PET-MAD-S 1.6 (machine-learned potential) gives SrPb<sub>2</sub>Se<sub>3</sub> (Immm) a bulk modulus of 49 GPa.
DFT-HSE06 predicts that hafnium incorporated on the molybdenum sublattice (HfMo) in A15 Mo<sub>3</sub>Si (Pm-3n) (4.17% Hf) has a density of states N(E) averaged over approximately E<sub>F</sub> ± 0.4 eV of 0.376 states/eV per atom.
rVV10 gives an atomically thin sheet of ErHCl (R-3m) (1 layer) a distance between the outermost atomic planes of 6.186 Å and an a of 3.803 Å.
DFT-HSE06 predicts that Co substituting for Pt in PtTe2 (P-3m1) (1 in 9) has a substitutional energy of 0.61 eV.
mBEEF gives Rh2O3(II)-type Fe<sub>2</sub>O<sub>3</sub> (Pbcn) a largest atomic spin magnetic moment of 4.185 μB. Experiment gives Fe2O3 (α, R-3c) an ordered moment of 4.9 μB (for Fe, 4.2 K).
DFT-r2SCAN predicts that a (100)-oriented surface of Sr<sub>4</sub>Sn<sub>2</sub>Bi<sub>5</sub> (P2/m) (16.0 Å film) (remark: doubtful) has a density of states N(E) averaged over approximately E<sub>F</sub> ± 0.2 eV of 0.593 states/eV per atom.
DFT-r2SCAN predicts that corundum-type Ti<sub>2</sub>O<sub>3</sub> has a density of states N(E) averaged over approximately E<sub>F</sub> ± 0.4 eV of 0.542 states/eV per atom.
DFT-r2SCAN predicts that PtPd4Se8 (R-3m) has a heat of formation of -0.28 eV per atom.
DFT-PBEsol predicts that antimony incorporated on the silicon sublattice (SbSi) (site 1 of 2) in Hf<sub>5</sub>Si<sub>4</sub> (P4<sub>1</sub>2<sub>1</sub>2) (1 in 16) has a substitutional energy of 1.20 eV.
DFT-PBEsol predicts that a (100)-oriented surface of AgGaS<sub>2</sub> (Pmn2<sub>1</sub>) (5.8 Å film) has an electron affinity of 4.36 eV.
rMS-RPBEl predicts that a (100)-oriented surface of LiCaBi (Pnma) (7.7 Å film) has an E<sub>vac</sub> − E<sub>VBM</sub> of 3.43 eV.
DFT-r2SCAN predicts that phosphorus incorporated on the lead sublattice (PPb) in tetragonal PbTiO<sub>3</sub> (1 in 8) has a calculated maximum gap around the Fermi energy of 1.956 eV and a calculated energy of the lowest unoccupied state relative to the highest occupied state of 0.090 eV.